With r2SCAN+rVV10, we obtain for ThBiSb [P4/nmm] a nearest neighbours (Bi–Bi) of 3.16 Å and a nearest neighbours (Th–Sb) of 3.23 Å. With DFT-r2SCAN, we obtain for Ta$_4$V$_2$C$_3$As$_3$ [C2/c] a largest spin moment within a sphere of 0.64 μB. Calculations on the 193Ir Mössbauer spectrum of TiVMoIr [F-43m] with DFT-r2SCAN yield an isomer shift against Ir metal (Ir) of 1.66 mm/s and a quadrupole splitting (Ir) of 0.00 mm/s. Calculations on Ba$_6$PdPtAg$_2$ [P2$_1$/c] with DFT-r2SCAN yield a plasma frequency of 1.57 eV, a rms Fermi velocity of 2.51 ×10⁵ m/s, a resistivity times mean free path of 53.8 ×10⁻¹⁶ Ω m², a lowest plasma frequency of 1.43 eV, a highest plasma frequency of 1.77 eV and a resistivity times mean free path along best axis of 42.2 ×10⁻¹⁶ Ω m². Calculations on Sc2CoZn [Cmcm] with DFT-r2SCAN yield a plasma frequency of 4.00 eV, a rms Fermi velocity of 4.68 ×10⁵ m/s, a resistivity times mean free path of 16.0 ×10⁻¹⁶ Ω m², a lowest plasma frequency of 3.67 eV, a highest plasma frequency of 4.28 eV and a resistivity times mean free path along best axis of 13.8 ×10⁻¹⁶ Ω m². With DFT-r2SCAN, we obtain for Pt$_2$FeGa [P4/mmm] an interband ε2 (0.5 eV) of 56, an interband ε2 (0.75 eV) of 43, an interband ε2 (1 eV) of 37, an interband ε2 (1.25 eV) of 28, an interband ε2 (1.5 eV) of 22 and an interband ε2 (2 eV) of 26. Calculations on Sc$_2$ZrNi$_4$Ge$_2$Si$_2$ [Immm] with DFT-r2SCAN yield an electrons per atom (filled shells, Ge 4s) of 1.4, a band centre from the Fermi level (filled shells, Ge 4s) of -9.54 eV, an electrons per atom (filled shells, Ge 4p) of 3.3, a band centre from the Fermi level (filled shells, Ge 4p) of -3.68 eV, an electrons per atom (filled shells, Si 3p) of 3.2 and a band centre from the Fermi level (filled shells, Si 3p) of -3.17 eV. Calculations on Hf$_3$V$_2$Ga$_6$ [Pmmn] with DFT-r2SCAN yield a theoretical band gap of 0.00 eV.